Calculated properties

Task: estimate the MACE-MPA-0 (machine-learned potential) result for a (010)-oriented surface of intermetallic SrPd2Al [Pmmn, No. 59] (13.7 Å thick).
Answer: γ_surf 0.97 J m-2

Task: estimate the HSE06 hybrid DFT result for a neutral vacant In site (VIn) in intermetallic ScCo2In [P4/mmm, No. 123] (vs. pure elements, 32 atoms/cell) (remark: doubtful: it includes the strain energy of another functional's geometry).
Answer: E_form 3.65 eV